Formula & Space group & Method & Remark & Formation energy referenced to the Pm-3n phases of Nb3Si and Ta3Si [meV per atom] \\
\hline
tantalum niobium silicide (Ta5NbSi2) & P-4m2 & AM05 & doubtful: the cell and its end members may not have kept one structure & -0.006 \\